DFT results

compound  symmetry  functional  remark  result
CuGeOS  P4/nmm  rev-vdW-DF2  -  DOS within ~0.2 eV of E_F 0.362 states/eV per atom
Pb3Y  Pm-3m  DFT (r2SCAN)  doubtful  DOS within ~0.2 eV of E_F 0.503 states/eV per atom; mean Fermi speed 6.397 10⁵ m/s